Ca$_2$OSe (P-1); DFT (r2SCAN); formation energy -2.68 eV per atom
NbBiSb$_2$Te$_6$ (C2/m); r²SCAN+rVV10; formation energy -0.20 eV per atom